solid Ir(C13H19)(cod) (C13H19 has SMILES C=C(C)[CH-]C1=CCC2CC1C2(C)C), molecular crystal, space group P21, 4 formula units per primitive cell; r2SCAN+rVV10//rev-vdW-DF2 (remark: the same calculation in rev-vdW-DF2 missed its lab check on differences between like compounds); static-lattice sublimation energy 129.5 kJ/mol; molar enthalpy of sublimation at T = 298 K, taken as the electronic sublimation energy minus 2RT 124.5 kJ/mol
solid Ga2(C10H22N2O2)(iPr)4 (C10H22N2O2 has SMILES CC(C)(C)N([O-])CCN([O-])C(C)(C)C), molecular crystal, space group P21/c, 4 formula units per primitive cell; r2SCAN-D4//rev-vdW-DF2 (remark: the same calculation in rev-vdW-DF2 missed its lab check on differences between like compounds); static-lattice sublimation energy 128.3 kJ/mol; molar enthalpy of sublimation at T = 298 K, taken as the electronic sublimation energy minus 2RT 123.4 kJ/mol; change in D4 dispersion energy on sublimation (static, gas minus crystal) 90.9 kJ/mol